DFT results

Task: estimate the r²SCAN result for a (010)-oriented surface of Ge5Si (P21/m) (6.0 Å film, hydrogen-capped).
Answer: surface energy referenced to the bulk and molecular H2 0.287 J m⁻²

Task: estimate the PET-OMAD-S+D3(BJ) (machine-learned potential) result for InKI3 (R3).
Answer: mean atomic volume 39 Å3/atom